First-principles data

LuGaSe₂ (space group R3̄m) was studied in r2SCAN+rVV10, where its electron effective mass mn* (density of states) equals 1.9 mₑ, its NC (300 K) equals 6.6e+19 per cm³, its energy separation to the next conduction band equals 0.49 eV, its hole mass equals 0.21 mₑ, its density-of-states mass md* for holes equals 0.21 mₑ and its Nv at 300 K equals 2.4e+18 per cm³.
ScNiSb2 (space group P4/nmm) was studied in r2SCAN, where its formation enthalpy equals -0.6 eV per atom.
Ca₃PtIn₃Ge₂ (space group P6̄2m) was studied in r2SCAN, where its unscreened plasma energy of the conduction electrons equals 3.19 eV, its smallest principal value of unscreened ħω_p equals 3.11 eV, its energy of the lowest plasmon mode equals 12.80 eV, its absorptance averaged over the solar spectrum in the opaque limit equals 47 %, its visible light transmission (VLT) through a 10 nm film equals 18 % and its hyperbolic spectral bandwidth Δ(ħω) equals 0.00 eV.
Within r2SCAN+rVV10, KAcTiS₄ (space group P2₁/m) is found to have a me* along b of 1.1 mₑ, an effective electron mass in the c direction of 2.1 mₑ and an electron effective mass perpendicular to the bc plane of 24 mₑ.
Within r2SCAN, Y₃Ni₂RhIn₃ (space group P6̄2m) is found to have a reflectivity at 450 nm of 52 %, a reflectivity at 550 nm of 49 %, a reflectivity at 633 nm of 47 % and a reflectivity at 650 nm of 48 %.
SrHfO₃ (space group Imma) was studied in r2SCAN, where its elastic stiffness C11 equals 299 GPa, its elastic stiffness C12 equals 71.6 GPa, its elastic stiffness C13 equals 120 GPa, its elastic stiffness C22 equals 311 GPa, its elastic stiffness C23 equals 93.1 GPa and its elastic stiffness C33 equals 333 GPa.
Within r2SCAN, MgNb₂Ir₂ (space group P4/mbm) is found to have an ε′(633 nm) of 6.1 and an imaginary part of the relative permittivity at 633 nm of 26.
Mg(HF)₂(AsF₆)₂ (space group P1̄) was studied in r2SCAN+rVV10, where its magnesium electric field gradient (Vzz) equals -0.72 ×10²¹ V/m², its EFG asymmetry parameter η at the Mg site equals 0.59, its Mg quadrupolar coupling constant CQ (absolute value) equals 3.48 MHz, its highest nuclear quadrupole resonance frequency of magnesium equals 0.986 MHz, its arsenic electric field gradient (Vzz) equals 3.14 ×10²¹ V/m² and its EFG asymmetry parameter η at the As site equals 0.70.
Within r2SCAN, NaScGe2O6 (space group C2/c) is found to have a Pugh ratio (K/G) of 1.69, a speed of sound (longitudinal) of 5.96 km s⁻¹, a speed of sound (transverse waves) of 3.43 km s⁻¹, an average acoustic velocity of 3.80 km s⁻¹, a T_Debye of 489 K and a minimum lattice thermal conductivity of 1.3 W m-1 K-1.
Within r2SCAN shifted to the HSE06 gap, SnNb2O6 (space group R3m) is found to have a long-wavelength index of refraction of 2.30, a high-frequency dielectric constant of 5.28, a refractive index at a wavelength of 589 nm of 2.40, a static electronic birefringence of 0.068, a double refraction for 589 nm light of 0.070 and an Abbe number Vd of 18.
MgAgGa2 (space group I4/mmm) was studied in r2SCAN, where its interband imaginary permittivity ε″ at 0.5 eV equals 172, its interband imaginary permittivity ε″ at 0.75 eV equals 87, its interband imaginary permittivity ε″ at 1 eV equals 59, its interband imaginary permittivity ε″ at 1.25 eV equals 45, its interband imaginary permittivity ε″ at 1.5 eV equals 41 and its interband imaginary permittivity ε″ at 2 eV equals 22.
Within r2SCAN, Hf₃NiRu₂GaAl₂ (space group Amm2) is found to have an interband imaginary permittivity ε″ at 0.5 eV of 59, an interband imaginary permittivity ε″ at 0.75 eV of 40, an interband imaginary permittivity ε″ at 1 eV of 29, an interband imaginary permittivity ε″ at 1.25 eV of 27, an interband imaginary permittivity ε″ at 1.5 eV of 33 and an interband imaginary permittivity ε″ at 2 eV of 23.